{"formula": "GaP (gallium phosphide)", "sg": "#216", "case": "perfect screw dislocation, b = 1/2⟨110⟩, line direction ⟨110⟩, lowest-energy core found, periodic dislocation dipole, core separation 19 Å", "xc": "r2SCAN", "remark": "not checked against measurements; a split core, whose energy depends on the cell; the lowest core is split in two, so its energy depends on the cell", "Ec at r0 = b [eV/Å]": 0.433, "E_core + Eel per unit length of dislocation [eV/Å]": 0.868}